Computed values

With PBEsol, we obtain for PdPtHf₄ in P4/mmm (+0.75% biaxial strain in the (001) plane) a density of states within about 0.2 eV of the Fermi energy of 0.516 states/eV per atom, an E_strain of 1.132 meV atom⁻¹ and an average of the two in-plane principal stresses (tension taken as positive) of 1.492 GPa.
With WC, we obtain for HfSi₃C₂Ge₂ in P-4m2 a density of states within about 0.2 eV of the Fermi energy of 0.356 states/eV per atom.